Calculated properties

Q: What does transition-state theory on rev-vdW-DF2//r2SCAN+rVV10 give for the reaction [C7H17NO2Si]H* + HfCl4 → [C7H17NO2Si]HfCl3* + HCl at a full inhibitor layer of (3-aminopropyl)triethoxysilane (bound by APTES + H* → SiC7H18NO2* + C2H6O; 1.4 per nm²) on amorphous SiO2 with 4.1×10¹⁴ OH/cm² (1.45 nm² cell, gas at 10 Pa) (remark: not checked against measurements; from a constrained structure, not a true saddle; one patch of a glass that a learned potential made; the products lie above the transition state; the slab has a lower form; with estimated vibrations)?
A: The log10 of the rate constant of the reaction from the adsorbed state in s⁻¹ (250 °C) is 4.3.